First-principles data

Crystal, System, Method, Remark, Log10 of the rate constant of the reaction from the adsorbed state in s⁻¹ (250 °C)
a-Si3N4 surface bearing 4.3 NH2 groups and 4.3 NH groups per nm², "reaction [CH3O3S]* + HfCp(NMe2)3 → NMe2* + [CH3O3S]Hf(C5H5)(NMe2)2 (HfCp(NMe2)3 = (cyclopentadienyl)tris(dimethylamido)hafnium) at a full inhibitor layer of methanesulfonic acid (bound by MeSO3H + NH2* → CH3SO3* + NH3; 3.4 per nm²), less one molecule per cell,, 1.16 nm² supercell, gas pressure 10 Pa", transition-state theory on rev-vdW-DF2//r2SCAN+rVV10, not checked against measurements; a higher saddle may lie on the way; an unconfirmed saddle; its edge-sharing tetrahedra may be unusually reactive; one patch of a glass that a learned potential made; the slab has a lower form; with estimated vibrations, -20.4
clean W(110), "reaction Hf(OtBu)4 → Hf(OtBu)3* + OtBu* (Hf(OtBu)4 = tetrakis(tert-butoxo)hafnium), 1.48 nm² supercell, gas pressure 10 Pa", transition-state theory on rev-vdW-DF2//r2SCAN+rVV10, this method missed its lab check on sticking probabilities; crowded by its periodic images; with estimated vibrations, 8.9